Calculated properties

Gd2O3 in P-4m2 | GGA-PBEsol | density: 7.574 g/cm³ | mean distance to the nearest neighbour: 2.285 Å | lattice constant a: 3.784 Å | lattice constant c: 5.549 Å | shortest distance from Gd to another atom: 2.240 Å; vs measured: Gd2O3 (Ia-3): density 7.6 g/cm³ (X-ray density)